When the (001) surface of Tl2CdGeSe4 in I-42m (10.0 Å thick) is calculated with sX-LDA (remark: doubtful: the run may have ended in a false, metastable or unconverged electronic or spin state), the workfunction is 5.59 eV. We ran optB88-vdW on the (101) surface of Zr4Ru in I4/m (12.1 Å film) and found that its workfunction is 3.47 eV. When a (110) thin film of CaMgYZn (~10 Å thick, outermost Ca replaced by Sc) is calculated with HSE (remark: doubtful: this k-mesh is coarse for a metal), the workfunction is 3.31 eV. When the (11-20) surface of Sc4C2F in R-3m (8.2 Å thick) is calculated with r²SCAN, the workfunction is 3.03 eV. We ran GGA-PBEsol on the (10-10) surface of Nb3W2Mo4 in P-3m1 (15.5 Å thick) and found that its workfunction is 4.00 eV. When the (100) surface of UPS in P4/nmm (3.7 Å thick) is calculated with GGA-PBEsol, the workfunction is 4.40 eV. When the (110) surface of HfTiMoCu in P4mm (4.6 Å film) is calculated with HSE, the workfunction is 4.14 eV. We ran r²SCAN+SOC on the (100) surface of TaGeSb in P4/nmm (11.1 Å thick) and found that its workfunction is 4.42 eV. When the (110) surface of TaPt in Pmma (8.7 Å thick) is calculated with GGA-PBEsol, the workfunction is 4.53 eV. When the (100) surface of ZrTiSi in P4/nmm (7.5 Å thick) is calculated with GGA-PBEsol, the workfunction is 3.79 eV. We ran r²SCAN+SOC on the (100) surface of Ta8V in I4/mmm (9.7 Å thick) and found that its workfunction is 3.83 eV. We ran GGA-PBEsol on the (010) surface of Sc6IrAg5 in Cmmm (21.4 Å thick) and found that its workfunction is 3.73 eV. When O substituting for Br in a sheet of ScBr3 (1 in 24) is calculated with HSE, the workfunction is 7.97 eV. We ran r²SCAN on the (010) surface of RuCoNi in Pmm2 (12.5 Å thick) (remark: doubtful) and found that its workfunction is 4.67 eV. We ran r²SCAN+D3(BJ)-ATM+SOC on the (110) surface of LiGaSi in F-43m (4.1 Å film) and found that its workfunction is 3.35 eV. When the (110) surface of Sc4TiIn5 in P4/mmm (6.6 Å thick) is calculated with HISS (remark: doubtful), the workfunction is 3.95 eV.